tetragonal intermetallic NbAu2Co in P4/mmm / SevenNet-0 (machine-learned potential) (remark: doubtful: it relaxed to a cell whose proportions differ from the given one's by over 8%) / volume per atom 16 Å3/atom
monoclinic As4Se2S3 in C2/c / rev-vdW-DF2 / E_form -0.1 eV atom⁻¹
Ga5PAs4 in Imm2 / LDA (remark: doubtful: it includes the strain energy of another functional's geometry) / E_form -0.3 eV atom⁻¹
Ba4GeTeIBr in Imma, Imma order with 100% unlike pairs / HSE / crystallographic density D_x 4.614 g/cm^3 / mean NN distance 3.362 Å / a-axis lattice constant 9.825 Å / b 14.06 Å / cell length c 9.964 Å